Computed values

At the r2SCAN+rVV10, harmonic level, ZnSnSbAs (Cc) shows a square root of the one-axis MSD of antimony atoms at 298 K from vdW-corrected r²SCAN of 0.1049 Å.